First-principles data

Crystal	Space group	System	Method	Remark	Result
(2×1)-reconstructed Si$_{0.5}$Ge$_{0.5}$(100) surface with each dimer atom terminated by one chlorine atom	-	etch step (*Si)2(*SiCl)GeCl + HCl(g) → (*Si)(*SiCl)GeCl2 + *SiH (HCl breaking the Ge-Si back bond), at the Ge that starts bonded to Cl at 2.16, Si at 2.40, Si at 2.41 and Si at 2.46 Å, whose 2.41 Å bond breaks, 1.22 nm² cell	RPBE//r2SCAN+rVV10	r2SCAN+rVV10 missed its lab check on barriers; a lower path may exist; one random arrangement of the alloy	energy barrier from the adsorbed reactants to the transition state 2.35 eV; saddle-point energy relative to the separated-reactant asymptote 2.42 eV; activation energy of the reverse reaction 1.40 eV; overall barrier height (largest energy of any state relative to any preceding state) 2.42 eV
bixbyite yttrium oxide	-	$\mathrm{V_{O}}$–$\mathrm{Hf_{Y}}$ complex, in its lowest form at each charge	DFT-r2SCAN	not checked against measurements	P$_{min}$ (q = +1, E$_{F}$ at VBM), lowest principal value of the elastic dipole tensor P$_{ij}$ (P > 0 for expansion) -7.9 eV; intermediate principal component of the defect elastic dipole in charge state +1, Fermi energy at the valence-band maximum, positive for a defect that expands the host -6.1 eV; largest eigenvalue of the defect force-dipole tensor at charge +1, with the Fermi level at the valence band edge (positive when the defect expands the lattice) -4.1 eV
the reaction Rh(CH2CHCHCH)(Cp)* → Rh(Cp)* + CH2CHCHCH* on Rh(100)	-	-	harmonic transition-state theory on optB88-vdW//rev-vdW-DF2	the same calculation in rev-vdW-DF2 missed its lab check on barriers; the barrier may be too low, as DFT didn't follow the whole path	base-10 logarithm of the per-site reverse rate constant in s⁻¹ at 300 °C and unit coverages 3.3
a-InGaZnO (In:Ga:Zn = 3:2:1)	-	In atom (bonded to 5 O; 3.22 Å from the defect) at interstitial H (charge +1; as a hydroxyl; nearest metals Ga at 2.3 Å, Zn at 2.5 Å, Ga at 2.7 Å, In at 2.7 Å and Ga at 3.0 Å)	DFT-r2SCAN	such values missed their lab check, which had only other elements; a learned potential made the glass	quadrupole coupling constant C_Q of ¹¹⁵In -156 MHz; quadrupolar asymmetry parameter η$_{Q}$ 0.82
cubic boron phosphide	-	$\mathrm{K_{i}}$	DFT-HSE06	a lower state may be missing; a charge may not be stable; the carriers may be the host's own; a further charge may be stable; this method missed its lab check	lower end of the stable charge-state range 0.00 e
fourth transition state in the aqueous cleavage of the Si-O bond of Si(CH3)(OH)2-OSi(OH)3 (a cluster model of a low-k organosilicate) by HF2⁻ with NH4⁺	-	3 further explicit waters, etchant at 1 mol/L, its parts already together, associative path; at this point: Si-O breaks	B3LYP-D4/C-PCM	-	Si–O distance to the leaving group 2.294 Å; magnitude of the imaginary wavenumber 113 cm^-1
4H-SiC	P63mc	Mg on Si's site next to Si on C's site, 4H polytype, charge +3, spin 1/2, on the quasi-cubic site of C and the quasi-cubic site of Si, about Cs symmetry, nucleus: Si with 4 C at 1.88 to 1.93 Å, 2.93 Å from the atom with the most spin	DD-PBE0 on HSE06 geometries	the isotropic part lacks core polarization	²⁹Si Fermi contact term -20.9 MHz; anisotropic ²⁹Si hyperfine constant b (A∥ = a + 2b) -1.80 MHz
amorphous In-Ga-O with In:Ga = 1:2	-	hydroxyl's O at interstitial H (charge -1; with two electrons trapped on metals)	DFT-r2SCAN	such values missed their lab check; a learned potential made the glass; some sites may ionize in a larger cell; some sites aren't minima in HSE06; most sites include a lasting rearrangement of the glass; most sites are probably less stable than at charge +1	mean magnitude of the ¹⁷O quadrupolar coupling constant C_Q over the 4 sites coordinated by 2 In and 1 Ga 5.02 MHz; mean magnitude of the ¹⁷O quadrupolar coupling constant C_Q over the 11 sites coordinated by 1 In and 1 Ga 6.20 MHz; mean magnitude of the ¹⁷O quadrupolar coupling constant C_Q over the 7 sites coordinated by 1 In and 2 Ga 4.46 MHz
reaction Hf(HN(CH3)2)(N(CH3)2)2Cp(NH)* → Hf(N(CH3)2)2Cp(NH)* + HN(CH3)2* on Hf/N-terminated HfN(100)	-	-	rev-vdW-DF2	this method missed its lab check; the barrier may be far too high, as the path may not begin at the reactant's lowest pose; no saddle, as the path falls straight to the products	energy of the highest point on the proposed path relative to the adsorbed reactant 0.78 eV
ZrSiO4	I41/amd	Y on Zr's site next to interstitial H, in its lowest form at each charge	DD-r2SCAN	not checked against measurements	V$_{rel}$ (q = 0) 9.7 Å3; dE_f/dε for biaxial strain in the (001) plane, tension positive, q = 0 -216 meV/%; minimum ∂E$_{form}$/∂ε over orientations, uniaxial tension along [100] with lateral relaxation, charge state 0 -136 meV/%; strain sensitivity of the defect formation energy under [100] uniaxial tensile stress, signed maximum over orientations (q = 0) -69 meV/%
substitutional Cl on the O site in amorphous Ga-Zn-O (Ga:Zn = 1:1)	-	-	DD-PBE0	a learned potential made the glass; not checked against measurements; some of its traps are shallow in r2SCAN, and may ionise in a larger cell	standard deviation of the (+1/-1) charge transition level over sites 0.21 eV
atomic carbon adsorbed on molybdenum (110) with chlorine preadsorbed at 8.9 atoms/nm²	-	1.12 nm² cell	optB88-vdW//rev-vdW-DF2	the same calculation in rev-vdW-DF2 missed its lab check on clean surfaces; the surface itself rearranges; the layer rearranges into a higher form than its reference, and a lower one may exist	formation energy relative to CH$_{4}$(g) and H$_{2}$(g) 1.21 eV; adsorption energy relative to that on the clean surface (positive = destabilized) 0.29 eV
InGaZnO$_{4}$ (IGZO)	P2/m	$\mathrm{Mg_{Zn}}$–$\mathrm{Li_{Zn}}$ complex, Ga and Zn ordered in rows, charge +1, spin 1, about Cs symmetry, nucleus: Ga with 4 O at 1.84 to 1.87 Å, 2.67 Å from the atom with the most spin, mean of 2 alike	r2SCAN on HSE06 geometries	-	⁶⁹Ga nuclear quadrupole coupling eQV_zz/h 10.4 MHz; site spin magnetisation (Voronoi-cell integration) -0.004 electrons
m-hafnium oxide	-	$\mathrm{Y_{Hf}}$–$\mathrm{La_{Hf}}$ complex, charge -1, spin 1/2, about C1 symmetry, nucleus: Hf with 7 O at 2.01 to 2.33 Å, 2.06 Å from the atom with the most spin	DD-PBE0 on HSE06 geometries	this charge is never the stable one; the isotropic part lacks core polarization	isotropic component of the ¹⁷⁷Hf hyperfine tensor -24.3 MHz; ¹⁷⁷Hf dipolar HFC A$_{dip}$ (A∥ = A$_{iso}$ + 2A_dip) -1.06 MHz
HCHO(ads) → CH$_{2}$(ads) + O(ads) on Me-amd-precovered (3.1 nm⁻²) Ru(0001)	-	1.59 nm² cell, Me-amd: N,N'-dimethylacetamidinate	RPBE//rev-vdW-DF2	any barrier to entering the layer is left out	transition-state energy referenced to the vapor-phase reactant 1.04 eV
ligand-exchange pathway from ReF$_{6}$ + AlI$_{3}$ to ReF$_{5}$I + AlFI$_{2}$ in the gas phase	-	-	PW6B95-D3(BJ)//ωB97X-D3(BJ)	not checked against measurements; strong spin-orbit coupling is left out	enthalpy of TS 2 of 2 at 298 K relative to the separated reactants, doublet surface -25.2 kJ mol⁻¹
AlAs (aluminum arsenide)	-	$\mathrm{Si_{i}}$, in the lowest form on its migration path	DFT-r2SCAN	not checked against measurements	relaxation volume of the defect with charge +2, electron chemical potential at the VBM 12.6 Å3; Ω$_{rel}$ for q = +2 with E$_{F}$ at the conduction-band minimum 6.3 Å3
SiH$_{3}$SiH$_{2}$* on CoSi$_{2}$(111) (Si-terminated) with 9.0 Cl per nm² pre-adsorbed	-	1.12 nm² cell	rev-vdW-DF2	the layer rearranges into a higher form than its reference, and a lower one may exist; an adsorbed state may be short-lived; may include a further rebuilding of the surface	minimum adsorbate–surface Si–Co distance 2.40 Å; minimum Si-Si bond length between adsorbate and surface 2.87 Å; longest Si-H bond length in the adsorbate 1.51 Å; Si-Si bond length of the adsorbed species 2.37 Å
an α-In2Se3-type monolayer of GaInSe2Te (Se-Ga-Te-In-Se from the bottom)	-	the polar form is the one with its fourfold metal below, uniform polarization reversal at fixed lattice, at the transition state	r2SCAN+rVV10	not checked against measurements; rough, as the gap is nearly or fully closed	shortest Ga–Se bond length for 6-coordinate Ga 2.56 Å; longest Ga–Se contact around Ga in 6-fold coordination 2.62 Å; shortest Ga–Te bond length for 6-coordinate Ga 2.72 Å; longest Ga–Te contact around Ga in 6-fold coordination 3.08 Å; shortest In–Se bond length for 4-coordinate In 2.63 Å; longest In–Se contact around In in 4-fold coordination 2.64 Å
bare monoclinic ZrO2(-111)	-	Br atom (in Br3Si; bonded to Si; one of 2 alike) of reacted SiBr4 (split into Br3Si (on O and Zr) and Br (on Zr)), coverage 0.75 per nm²	r2SCAN ΔSCF on r2SCAN+rVV10 geometries	its lab check passed, but had no case like this; other products may be lower	E$_{B}$(Br 3d5/2) (adsorbate-free surface E$_{vac}$ = 0, calibrated to one experimental line) 75.75 eV
O vacancy in amorphous In2O3 (in cells of 150 atoms)	-	16 sampled sites that can trap electrons, Fermi level at the conduction band minimum	DFT-r2SCAN	a learned potential made the glass; not checked against measurements	percentage of sites whose stable charge state is +2 100 %
tetragonal (P42/nmc) Hf0.75Zr0.25O2 with Y on 12.5% of the cation sites and compensating vacancies on 3.12% of the O sites	-	stress-free, one quasi-random Hf21Zr7Y4O62 cell	DFT (LDA)	the same calculation in r2SCAN+rVV10 missed its lab check	tr(ε^S)/3 (static, relative) 32.5; ε$_{min}$^S (static, smallest principal value) 25.9; intermediate principal static dielectric constant (strain-clamped) 34.3; highest principal static k value at fixed strain 37.4
the reaction AlCl3* → AlCl2* + Cl* on Al/Rh-terminated RhAl(110) precovered with 11.9 F per nm²	-	1.01 nm² cell	harmonic transition-state theory on rev-vdW-DF2	this method missed its lab check on clean surfaces' barriers; the surface itself rearranges; counts from the reactant's rearranged layer; may include a further rebuilding of the surface; any barrier to entering the layer is left out; may be too fast, as any rise to the separated fragments isn't counted	log10(reaction probability per collision from the gas) at 300 °C, site blocking by the layer ignored 0.0
ordered Ge$_{0.25}$Si$_{0.75}$	P$\bar{4}$m2	$\mathrm{Ce_{Si}}$, an ordered alloy, on the 2g site with 2 Si + 2 Ge neighbours at a mean 2.38 Å	DD-RSH-CAM	less sure for a partly filled d or f shell; a charge may not be stable; this method missed its lab check	charge-state transition level (+1/0) referenced to the VBM 0.41 eV; donor ionization energy (+1/0) 0.46 eV; acceptor ionization energy (0/−1) 0.48 eV; charge-state transition level (0/−1) under the CBM 0.38 eV